DFT results

Crystal  Symmetry  Case  Theory  Remark  Result  measured
face-centered cubic gold  -  (1 1 1)-oriented surface, 14.1 Å film  DFT (PBEsol)  -  density of states within about 0.2 eV of the Fermi level 0.294 states/eV per atom  -
Li2CdMn3O8  R-3m  neutral Li vacancy, 28-atom cell  DFT (r2SCAN)  -  net spin moment of the cell 17 μB; largest spin moment on one atom 2.585 μB  -
Al5InAs6  Cm  (010) surface, 6.1 Å film  DFT (r2SCAN)  doubtful: it includes the strain energy of another functional's geometry  surface energy 0.89 J/m²  -
PbSiGe2  Cm  -  PET-OMAD-S (machine-learned potential)  -  bulk modulus 54 GPa  -
In3GaSe2S2  P3m1, No. 156  S-site Br (Br_S) (site 2 of 2), 1 in 8  revPBE+D3  doubtful: the moment doesn't fit the electron count, so bands are partly filled on this k-mesh  net spin moment of the cell 0.556 μB; largest spin moment on one atom 0.024 μB  -
CoNiAl2  I4/mmm, No. 139  -  EAM (force field)  -  volume 11.5 Å³ per atom  -
Heusler LiPd2Ge  -  (1 1 0)-oriented surface, 10.6 Å film  DFT (r2SCAN)  -  work function 4.17 eV  -
Ta2WRu  P4/mmm, No. 123  (1 1 0)-oriented surface, 4.5 Å film  r2SCAN+SOC  -  computed band gap 0.00 eV  -
PdNiGe2  P2_1/m, No. 11  -  DFT (PBEsol)  -  volume 14.5 Å³ per atom  -
TiPtSi2  Pmn2_1, No. 31  (1 0 0)-oriented surface, 8.1 Å film  DFT (PBE)  -  density of states within about 0.2 eV of the Fermi level 0.482 states/eV per atom  -
alpha-lithium metaborate  -  neutral vacancy on the B sublattice (V_B), 32-atom cell, from the pure elements  DFT (PBE)  doubtful: it includes the strain energy of another functional's geometry  defect formation energy 10.45 eV  -
NaLiTaNbO6  R3, No. 146  -  DFT (PBE)  -  volume 11.7 Å³ per atom  -
corundum-type indium(III) oxide  -  In-site Ce (Ce_In), 12.5% Ce  DFT (PBEsol)  -  lattice constant a 5.582 Å; lattice constant c 14.68 Å; mean distance from the doped site to its 6 nearest neighbours 2.316 Å; change in volume per atom 3.858 %  -
wurtzite aluminum nitride  -  (10-10)-oriented surface, 8.1 Å film  DFT (PBEsol)  doubtful: it includes the strain energy of another functional's geometry  surface energy 2.27 J/m²  -
InGaTe2  -  neutral vacancy on the Te sublattice (V_Te) (next to 3 Ga) in a sheet, 36-atom cell  HSE06@PBE  doubtful  ionization potential 5.37 eV  -
γ-InSe  R3m  -  HSE06@PBE  -  computed band gap 0.86 eV  band gap = 1.32 eV (rhombohedral, indirect)
Na4Pd3AuPb4  C222  -  DFT (PBE)  doubtful: it includes the strain energy of another functional's geometry  energy of formation -0.25 eV per atom  -
silver aluminum telluride (AgAlTe2)  P3m1, No. 156  -  PET-MAD-S 1.6 (machine-learned potential)  -  bulk modulus 43 GPa  -
hcp aluminum  -  (10-11)-oriented surface, 10.9 Å film  DFT (PBEsol)  -  mean distance to the nearest neighbour 2.828 Å; distance between the film's outermost nuclei 9.018 Å; shortest distance between two atoms 2.821 Å  -
magnesium germanium nitride (MgGeN2)  P3m1, No. 156  (11-20)-oriented surface, 12.8 Å film  DFT (r2SCAN)  -  ionization potential 4.85 eV  -
Pt3TeSe5  P3m1, No. 156  neutral vacancy on the Se sublattice (V_Se) (site 1 of 5), 36-atom cell  rev-vdW-DF2  -  density of states within about 0.4 eV of the Fermi level 0.312 states/eV per atom  -
Pb2SnS2Se  P3m1  -  DFT (PBE)  -  bulk modulus 41 GPa  -
In2Al2GaAs5  C2, No. 5  -  DFT (LDA)  -  energy of formation -0.35 eV per atom  -
Si3C2Ge  I-4m2  -  DFT (PBE)  -  density of states within about 0.4 eV of the Fermi level 0.199 states/eV per atom  -
H2InCrO4  Pm, No. 6  -  DFT (PBE)  -  largest spin moment on one atom 2.842 μB  -
W2Mo3  C2/m  (110) surface, 12.6 Å film  DFT (PBEsol)  -  mean distance to the nearest neighbour 2.621 Å; distance between the film's outermost nuclei 11.35 Å; shortest distance between two atoms 2.506 Å  -
Sn2Si3C2Ge3  Cm, No. 8  (0 1 0)-oriented surface, 7.5 Å film  DFT (PBE)  -  work function 4.44 eV  -
InGaSSe  P3m1, No. 156  atomically thin sheet, 1 layer  HSE06@PBE  -  computed smallest direct gap 2.169 eV  -
In5P4As  I-4m2, No. 119  (1 0 0)-oriented surface, 8.5 Å film  DFT (LDA)  -  computed smallest direct gap 0.970 eV  -
zinc-blende SiGe  -  -  DFT (r2SCAN)  -  bulk modulus 86 GPa  -
InGaAlBP4  Cm, No. 8  -  vdW-DF-cx  doubtful: it includes the strain energy of another functional's geometry  energy of formation -0.21 eV per atom  -
GaAl3O6  R3  neutral Ga vacancy, 40-atom cell, from the pure elements  SevenNet-l3i5 (machine-learned potential)  -  defect formation energy 8.33 eV  -